Simulation summary

* LaSCl (space group P21/c): r2SCAN+rVV10 hole mass (along c) 0.56 m_e, hole mass (along b) 1.8 m_e
* intermetallic Y2Cu2Sn (space group P4/mbm, #127): DFT (r2SCAN) absorption of a small sphere in water (400 to 700 nm) 17 μm²/μm³, absorption of a small sphere in water (700 to 1350 nm) 5.1 μm²/μm³
* La5Sb3Br (space group P63/mcm, #193): r2SCAN+rVV10 bulk modulus 63 GPa
* sodium protactinium plutonium selenide (Na3PaPu2Se6) (space group C2/m, #12): r2SCAN+rVV10 volume 26.4 Å³/atom